SiCl₃F on Si-terminated Mo₃Si(110) by rev-vdW-DF2 (remark: this method missed its lab check on binding energies) -> harmonic ΔG_ads at 200 °C, 10 Pa 0.80 eV, harmonic ΔG_ads at 300 °C, 10 Pa 1.03 eV, harmonic ΔG_ads at 400 °C, 10 Pa 1.27 eV